Calculated properties

Task: estimate the CCSD(T)//ωB97X-D3(BJ) result for the gas-phase dissociative electron attachment e⁻ + PGMEA → CH3CHOC(O)CH3⁻ + CH2OMe (parent molecule: 1-methoxy-2-propyl acetate) (remark: not checked against measurements).
Answer: thermochemical threshold energy at 0 K 3.21 eV

Task: estimate the PBE0-D3(BJ)//ωB97X-D3(BJ) result for the gas-phase ion-pair formation e⁻ + MnCp(CO)(CNMe) → MnCp(CO)⁺ + CNMe⁻ (as loosely held pieces) + e⁻ (CNMe: methyl isocyanide) (remark: not checked against measurements; a ground state's spin is unsure).
Answer: thermochemical threshold energy at 0 K 7.66 eV

Task: estimate the HSE result for Ge substituting for Al complexed with C substituting for O in alpha-aluminium oxide (ground-state configuration in each charge state) (remark: the supercell may bias an open shell's anisotropy; not checked against measurements).
Answer: transition level above the valence band top at a hydrostatic volume change of -1.5% (+1/0) 2.747 eV, transition level above the valence band top at a hydrostatic volume change of +1.5% (+1/0) 2.739 eV, transition level above the valence band top at -2% biaxial strain in the (001) plane (+1/0) 2.774 eV, transition level above the valence band top at +2% biaxial strain in the (001) plane (+1/0) 2.519 eV, transition level above the valence band top at -1% strain under uniaxial stress along [100] in the most favourable orientation (+1/0) 2.745 eV and transition level above the valence band top at +1% strain under uniaxial stress along [100] in the most favourable orientation (+1/0) 2.697 eV

Task: estimate the r²SCAN result for a near-interface N dangling bond back-bonded to two Al and one Ga for SiO2 on polar Al0.25Ga0.75N faces (0.8 Å into the Al0.25Ga0.75N from interface 2, the N face, (000-1), of Al0.25Ga0.75N against SiO2, total charge 0, reaction: N-H → bare N + H on a nearby anion) (remark: one path at one site in one model; not checked against measurements).
Answer: forward barrier 1.12 eV

Task: estimate the r²SCAN ΔSCF result for a Ga atom (neighbours O at 1.84, 1.84 and 1.86 Å; H at 1.62 Å; nearest metal Ga at 3.05 Å; 1.62 Å from the defect) at an O vacancy with one H 2.2 Å away (charge -1; as H on metal; the missing O was bonded to 2 Ga and 1 Zn; the metals nearest to the vacant site are Ga at 1.6 Å, Ga at 1.7 Å, Zn at 2.4 Å, Ga at 3.0 Å and Ga at 3.1 Å) in amorphous Ga-Zn-O with Ga:Zn = 5:1 (remark: not checked against measurements; a learned potential made the glass; metals trap two of the electrons; without the cell's charged background, about 0.2 eV higher per unit of positive charge).
Answer: core-level Ga 2p binding-energy shift (relative to its element's mean in the defect-free film) 0.40 eV

Task: estimate the r²SCAN result for one excess In atom in cubic titanium(III) nitride (Fm-3m) (on a Ti site, having kicked out the Ti atom).
Answer: Bader charge of In 1.71 e, magnetic moment of In 0 μB, relaxation volume 27.9 Å³ and shortest In-N distance 2.19 Å

Q: What does r²SCAN+rVV10 give for the reaction Si-O + HBr → Si-Br + H-O of one molecule with one Si-O bond in amorphous Si40O70 cell representing SiOₓ at x = 1.75 (at a typical Si–O–Si linkage of 137°, breaking bond 1.63 Å, target Si bonded to 4 O, leaving O to 2 Si) (remark: this method missed its lab check on reaction energies; the glass is a bond-switching model)?
A: The free energy of reaction (each gas at 1 bar, 25 °C) is 1.99 eV, the free energy of reaction (each gas at 1 bar, 400 °C) is 2.57 eV and the free energy of reaction (each gas at 1 bar, 900 °C) is 3.30 eV.

Task: estimate the r²SCAN result for a Zn atom (bonded to 4 O; 3.96 Å from the defect) at an O vacancy holding one H (charge -1; as H on metal; the missing O was bonded to 2 In and 2 Zn; nearest metals Zn at 1.9 Å, In at 1.9 Å, Zn at 2.4 Å, In at 2.6 Å and Zn at 3.0 Å) in amorphous In-Zn-O with In:Zn = 1:2 (remark: such values missed their lab check; a learned potential made the glass; it may ionize in a larger cell; metals trap two of the electrons, and in HSE06 such forms are almost never as stable as charge +1).
Answer: quadrupole coupling C_Q of ⁶⁷Zn 24.6 MHz and field-gradient asymmetry η 0.52

Task: estimate the r²SCAN+rVV10 with HSE06 band edges result for interstitial Co in As2Se3 (C2/m) (remark: a lower state may be missing; a charge may not be stable; such peaks were too low in GaN; this method missed its lab check on levels).
Answer: emission peak if radiative (hole capture at charge 0) 0.39 eV

Task: estimate the RPBE//rev-vdW-DF2 result for cyclo[CH(SiH)CHCHCHCH]* on Si/Ti-terminated C54-type TiSi2 (131) (cell axes a < b < c) (remark: the same calculation in rev-vdW-DF2 missed its lab check; some starts fell apart, so it may be short-lived).
Answer: formation energy (against SiH4(g), CH4(g) and H2(g)) 5.68 eV

Q: What does HISS + one-dimensional multiphonon theory with HSE06 coupling give for Al on Si's site next to interstitial C in diamond cubic Si (Fd-3m) (net spin 1 μB at charge 0 and 0 μB at charge -1, in a metastable form at charge 0) (remark: other routes probably dominate; such values missed their lab check badly, and real capture can be far faster)?
A: The direct multiphonon capture cross-section at 300 K (electron capture at charge 0) is 3.8e-18 cm².

Q: What does PW6B95-D3(BJ)//ωB97X-D3(BJ) give for the reactant complex of the gas-phase abstraction Ir(cod)Cp + H → Ir(cyclo[CH2CH2CHCHCH2CHCHCH])Cp + H2 (doublet; cod: 1,5-cyclooctadiene) (remark: not checked against measurements)?
A: The enthalpy at 298 K relative to the separated reactants is -55.6 kJ/mol.

Task: estimate the r²SCAN result for Ti substituting for Ru at the Σ9 (221)[1-10] symmetric tilt grain boundary in CsCl-type RuAl (most energetically favourable site, 1 impurity atom per 0.80 nm²).
Answer: shortest Ti-Ru distance from the solute 2.50 Å, shortest Ti-Al distance from the solute 2.63 Å, Bader charge of the Ti solute 1.27 e, Hirshfeld magnetic moment of the Ti solute 0.00 μB and Voronoi volume of the Ti solute 14.9 Å³

Task: estimate the r²SCAN result for an O vacancy with added 2 F near the interface of SiO2 on the polar faces of 4H-SiC (0.7 Å into a-SiO2 from interface 2, SiO2/4H-SiC(000-1) (C face)) (remark: one site in one model; a metastable level in HSE06; its depth differs with its charge; the same calculation in HSE06 missed its lab check).
Answer: transition level above valence band of 4H-SiC (0/-1) 2.04 eV and transition level above valence band of 4H-SiC (-1/-2) 2.09 eV

Task: estimate the DD-PBE0 on HSE06 geometries result for N substituting for O complexed with C substituting for O in ferroelectric orthorhombic hafnium dioxide (charge 0, spin 1/2, on the O site with 4 Hf at a mean 2.18 Å and the O site with 4 Hf at a mean 2.18 Å, about C1 symmetry, nucleus: Hf with 6 O at 2.02 to 2.25 Å and 1 N at 2.53 Å, 3.6 Å from the atom with the most spin) (remark: the electron may be partly the host's own).
Answer: net spin on the atom (in its Voronoi cell) 0.022 electrons

Task: estimate the rev-vdW-DF2 result for the reaction Ru(EtCp)(dmpd)* → Ru(CH3C(CH)CHC(CH2)CH3)(EtCp)* + H* on Ru(10-15) precovered with 5.9 CO per nm² (1.69 nm² cell, dmpd: 2,4-dimethylpentadienyl) (remark: this method missed its lab check on clean surfaces' barriers; the barrier may be too high, as the path starts above the reactants' lowest state; any barrier to entering the layer is left out).
Answer: energy of the transition state relative to the gas-phase reactant -3.39 eV

Q: What does PBEsol with a finer k-mesh on r²SCAN+rVV10 geometries give for a parallel-plate capacitor of wurtzite-type Al0.67Sc0.33N(0001) with both Mo(110) plates grounded (8 cation planes thick, ordered alloy with zigzag chains of the rarer cation, bcc Mo strained to fit the film, single domain, with Si in place of all the outermost cations at its top interface, at the bottom electrode) (remark: the same calculation in r2SCAN+rVV10 missed its lab check; an interface reacted; includes any change in the interface's bonding)?
A: The change in the electron barrier on polarization switching (pointing away from the electrode minus toward it) is -0.28 eV.

Q: What does LAK on r²SCAN geometries give for an O atom (bonded to 3 In and 1 Zn at 2.13 to 2.32 Å) in amorphous In-Zn-O with In:Zn = 2:1 (pristine, quenched model 5) (remark: such values missed their lab check; a learned potential made the glass)?
A: The quadrupole coupling C_Q of ¹⁷O is 4.17 MHz.

Q: What does r²SCAN give for Ti on Si's site in Si2N2O (Cmc21) (net spin 0 μB at charge 0 and 1 μB at charge -1) (remark: such barriers missed their lab check, and real ones can be far lower)?
A: The classical capture barrier from the configuration-coordinate curves (electron capture at charge 0) is 0.21 eV and the Marcus capture barrier (electron capture at charge 0) is 0.18 eV.

Task: estimate the RPBE//rev-vdW-DF2 result for atomic H adsorbed on Al-terminated θ-CuAl2(001) precovered with 3.8 (Cp) per nm² (periodic surface cell of 1.83 square nanometres) (remark: the same calculation in rev-vdW-DF2 missed its lab check on clean surfaces; the surface itself rearranges; the search may have missed a lower arrangement of the layer; the clean surface's cell may differ in width).
Answer: change in adsorption energy from the clean surface (positive if weaker) -0.03 eV

Task: estimate the harmonic transition-state theory on rev-vdW-DF2 result for the elementary step Al(C2H5)3* → Al(C2H5)2* + C2H5* on IrAl(110) (Al/Ir termination) precovered with 6.8 Cl per nm² (periodic surface cell of 1.02 square nanometres) (remark: this method missed its lab check on clean surfaces' barriers; any barrier to entering the layer is left out; the saddle is mainly another motion than the bond's breaking; may be too fast, as any rise to the separated fragments isn't counted).
Answer: log10 of the reaction probability per collision from the gas (300 °C, if the layer doesn't block it) -0.1

Q: What does r²SCAN+rVV10 give for Na-In co-doped wurtzite ZnO with 16.7% Na and 16.7% In on the cation sites (zero stress, one Zn32Na8In8O48 special quasirandom structure (SQS))?
A: The effective coordination number of O is 3.7 and the mean bond length of O is 2.007 Å.

Q: What does r²SCAN-D4//ωB97X-D3(BJ) give for an intermediate species formed as SiCl(NH2)3 and NH3 undergo gas-phase protonolysis to Si(NH2)4 and HCl (singlet electronic state, H still bonded to N and Si newly bonded to N, no other reacting bonds present) (remark: not checked against measurements)?
A: The enthalpy at 298 K relative to the separated reactants is -2.8 kJ/mol.

Q: What does r²SCAN+rVV10 give for a parallel bilayer of CdI2-type ZnBr2 with its upper layer shifted 1/6 of the cell's long diagonal from AbC CaB stacking (stacking written bottom to top (capitals = anions), AbC AbC at 1/3) (remark: not checked against measurements)?
A: The energy relative to AbC AbC stacking is 32.85 meV per unit cell and the interlayer spacing between the facing atomic planes is 3.615 Å.

Task: estimate the LAK on r²SCAN geometries result for an O atom (bonded to 2 In and 3 Zn; to 2 In and 4 Zn without the defect; 2.41 Å from the defect) at an O vacancy (charge +2; the missing O was bonded to 2 In and 2 Zn; nearest metals Zn at 2.1 Å, In at 2.2 Å, In at 2.3 Å, Zn at 2.4 Å and Zn at 3.2 Å) in amorphous multicomponent oxide with In, Ga and Zn cations in a mole ratio of 5:1:6 (remark: such values missed their lab check; a learned potential made the glass).
Answer: quadrupole coupling C_Q of ¹⁷O -2.70 MHz

Task: estimate the r²SCAN result for a Zn atom (neighbours O at 1.87, 1.92 and 1.98 Å; nearest metal In at 2.68 Å; 2.61 Å from the defect) at an O vacancy holding one H (charge 0; as H on metal; the missing O was bonded to 2 In, 1 Ga and 1 Zn; nearest metals Ga at 1.8 Å, In at 2.0 Å, In at 2.5 Å, Zn at 2.6 Å and In at 3.2 Å) in InGaZnO4 in a low-density amorphous state at 5.53 g/cm³ (remark: not checked against measurements; a learned potential made the glass; the isotropic part lacks core polarization; this form is never the stable one in HSE06).
Answer: isotropic ⁶⁷Zn hyperfine coupling 80.0 MHz, principal ⁶⁷Zn hyperfine value (smallest in size) 68.0 MHz, principal ⁶⁷Zn hyperfine value (middle in size) 73.0 MHz and principal ⁶⁷Zn hyperfine value (largest in size) 100 MHz

Task: estimate the HSE06 on r²SCAN geometries result for a Ga atom (neighbours O at 1.85, 1.92 and 1.96 Å; H at 1.54 Å; nearest metal Ga at 2.91 Å; 1.54 Å from the defect) at interstitial H (charge -1; as H on metal; nearest metals Ga at 1.5 Å, Zn at 2.8 Å, Zn at 2.9 Å, Ga at 3.1 Å and Ga at 3.2 Å) in amorphous Ga-Zn-O with Ga:Zn = 1:1 (remark: such values missed their lab check; a learned potential made the glass; usually not the lowest form at this charge).
Answer: quadrupole coupling C_Q of ⁷¹Ga -39.2 MHz and field-gradient asymmetry η 0.35

Q: What does RPBE//rev-vdW-DF2 give for the loss of one H atom from adsorbed CH3CH2CH2C to the Ir(100) surface, leaving CH3CH2CHC* and H* (remark: not checked against measurements)?
A: The reaction energy (each species adsorbed separately) is 0.04 eV.

Task: estimate the PBEsol on r²SCAN geometries result for one impact of a neutral 25 eV Ne atom on freestanding 1L h-BN (incident along the normal, on a line that passes 0.71 Å from B at the top and 0.73 Å from N at the top, slab at 0 K, at the moment of the greatest force on the projectile) (remark: not checked against measurements; one trajectory, not a mean).
Answer: potential energy (relative to the slab at rest and the projectile far away) 12.13 eV

Q: What does PBEsol ΔSCF on r²SCAN+rVV10 geometries give for a surface Zn atom (bonded to 4 O; 1.3 Å below the adsorbate-free surface's top heavy atom; one of 2 alike) beside intact adsorbed H2O on hydroxylated wurtzite ZnO(0001) (5.6 bridging OH/nm²) (surface coverage 0.92 nm⁻²) (remark: the slab has an unscreened polarization field; the slab's own field lowers the top's lines by roughly 0.2 eV against the substrate's; its calibration, in a metal, may not carry over; a bond of the surface opens)?
A: The core-level Zn 2p3/2 binding energy (from the vacuum level of the adsorbate-free surface, calibrated to one measured line) is 1024.45 eV.

Task: estimate the r²SCAN result for an O atom (of a hydroxyl; neighbours In at 2.12 Å (which has 6 O), In at 2.24 Å (4 O), In at 2.50 Å (6 O); H at 1.003 Å; 1.0 Å from the defect) at interstitial H (charge -1; as a hydroxyl; nearest metals Zn at 2.4 Å, In at 2.6 Å, In at 2.9 Å, In at 3.0 Å and In at 3.0 Å) in amorphous In-Zn oxide (In:Zn = 5:1) (remark: not checked against measurements; a learned potential made the glass; the structure isn't a minimum in HSE06; it may ionize in a larger cell; metals trap two of the electrons, and in HSE06 such forms are almost never as stable as charge +1; includes a lasting rearrangement of the glass; without the cell's charged background, about 0.2 eV higher per unit of positive charge; with the core hole its sign may differ).
Answer: initial-state O 1s binding-energy shift (relative to its element's mean in the defect-free film) 0.38 eV and initial-state O 1s binding-energy shift (relative to the same atom without the defect) 0.61 eV

Task: estimate the GGA-PBEsol result for the band of the O-H stretch of OH bonded to Ga (the higher in wavenumber of 2 such; one mode per cell) at the reacting site after the step O-H* + SiMe3(NMe2) → O-SiMe3* + HNMe2 on (OH + H)/GaAs(110) at full coverage (one OH atop each surface Ga, one H atop each surface As) (slab model with a cell area of 1.4 nm²) (remark: the product may have lower forms).
Answer: harmonic wavenumber 3687 cm-1